Task: estimate the r2SCAN with spin–orbit coupling result for MgCaSrAs₂ (Cmc2₁).
Answer: undoped Seebeck coefficient (600 K) -231 μV/K and undoped Seebeck coefficient (900 K) -222 μV/K